Calculated properties

| Crystal | Space group | Functional | Theoretical density [g/cm³] | Mean nearest-neighbour distance [Å] | a [Å] | c-axis lattice parameter [Å] | Average of the 14 shortest interatomic distances from the Si site [Å] | experiment |
|---|---|---|---|---|---|---|---|---|
| Ru2Si3 | I4/mmm | DFT (r2SCAN) | 7.382 | 2.507 | 3.115 | 13.28 | 2.735 | Ru2Si3 (orthorhombic, Pbcn): density = 6.96 g/cm³ (X-ray density) |